Calculated properties

When LaAgIn5 (space group P4/mmm) is calculated with SevenNet-0 (machine-learned potential), the E_form is -0.3 eV/atom. We ran PBEsol on In4Ga3P6Sb (space group R3m) and found that its E_form is -0.2 eV/atom. We ran AM05 on ZnCu₃Ca₄ (space group No. 25) and found that its E_form is 0.0 eV/atom. When BiBa₂AsO₂Te₃ (space group No. 8) is calculated with r2SCAN, the E_form is -1.5 eV/atom. We ran HSE06 on Pt₂Sc₂Ge₃ (space group No. 63) (remark: doubtful: it includes the strain energy of another functional's geometry) and found that its E_form is -0.9 eV/atom. We ran SG4 on VZr₄C₃N₂ (space group No. 166) and found that its E_form is -1.2 eV/atom. When Li7Ag2 (space group P-31m) is calculated with PBEsol, the E_form is -0.1 eV/atom. We ran r2SCAN on AlNbF₃ (space group No. 221) and found that its E_form is -1.6 eV/atom. We ran GAM on strontium copper oxychloride (space group No. 139) (remark: doubtful: it includes the strain energy of another functional's geometry) and found that its E_form is -1.8 eV/atom. When Cd2PbSiSb4 (space group I-42m) is calculated with r2SCAN, the E_form is 0.0 eV/atom. We ran LDA on HfFeBC (space group P4/nmm) (remark: not the ground state; doubtful: it includes the strain energy of another functional's geometry) and found that its E_form is -0.6 eV/atom. When Heusler AlRu₂Ti (space group No. 225) is calculated with r2SCAN, the E_form is -0.8 eV/atom. We ran r2SCAN on AgCu₂Pd (space group No. 123) and found that its E_form is 0.0 eV/atom. When BiAuPd₅ (space group No. 123) is calculated with SCAN, the E_form is -0.1 eV/atom. When C₁₂H₄I₄O₂S₄ (space group No. 2) is calculated with MACE-MPA-0 (machine-learned potential) (remark: doubtful: it includes the strain energy of another functional's geometry), the E_form is 0.0 eV/atom. When Hf2PdN (space group Cmcm) is calculated with r2SCAN, the E_form is -1.3 eV/atom. We ran HSE06 on Na2ZrTeO6 (space group R-3) and found that its E_form is -2.2 eV/atom. When MoTi₅ (space group No. 38) is calculated with PBEsol, the E_form is 0.0 eV/atom. We ran PBEsol on MgZn3Se2Te2 (space group P3m1) and found that its E_form is -0.6 eV/atom. We ran r2SCAN on ReTiV₂S₈ (space group No. 6) (remark: doubtful: it includes the strain energy of another functional's geometry) and found that its E_form is -1.0 eV/atom. When In3Al3As4P2 (space group Cm) is calculated with rev-vdW-DF2 (remark: doubtful: it includes the strain energy of another functional's geometry), the E_form is -0.3 eV/atom. We ran r2SCAN on BiLa₂As (space group No. 123) and found that its E_form is -1.5 eV/atom. We ran r²SCAN+rVV10 on NiIr₂PtGe₄ (space group No. 6) (remark: doubtful: it includes the strain energy of another functional's geometry) and found that its E_form is -0.4 eV/atom. We ran WC on CuMnYSb₂ (space group No. 119) (remark: not the ground state) and found that its E_form is -0.3 eV/atom.